First-principles data

Task: estimate the GGA-PBE result for YSi2NbO8 (I-4m2) (remark: doubtful).
Answer: hole mass (harmonic mean over directions) 2.514 m_e

Task: estimate the GGA-PBE result for RbCuTiN2 (P-4m2) (+1.5% uniaxial strain parallel to [100]).
Answer: hole mass (harmonic mean over directions) 1.310 m_e

Q: What does GGA-PBE give for SrPbTi2O6 (Fm-3m) (+1.5% uniaxial strain along [111], other dimensions held) (remark: doubtful)?
A: The hole mass (harmonic mean over directions) is 1.438 m_e.

Task: estimate the GGA-PBE result for ordered In0.5Al0.5P0.75As0.25 (Pm).
Answer: hole mass (harmonic mean over directions) 0.220 m_e